Simulation summary

When orthorhombic Cu5 Ni1 Sn2 in No. 25 (-0.8% uniaxial strain along [010]) is calculated with DFT (PBE), the cell length a is 4.342 Å, the cell parameter along the b axis is 5.368 Å, the lattice parameter c is 4.883 Å, the ρ<sub>calc</sub> is 8.956 g/cm^3, the average distance from each atom to its closest neighbor is 2.624 Å and the d<sub>min</sub>(Sn–first shell) is 2.676 Å.
We ran DFT (PBE) on SiO2 in C2 (-2% biaxial strain in the (001) plane) and found that its cell length a is 7.510 Å, its cell parameter along the b axis is 11.82 Å, its lattice parameter c is 5.003 Å, its ρ<sub>calc</sub> is 1.949 g/cm^3, its average distance from each atom to its closest neighbor is 1.623 Å and its d<sub>min</sub>(O–first shell) is 1.610 Å. In the lab, unstrained SiO2 (amorphous, fused quartz fiber) shows a density of 2.2 g/cm³.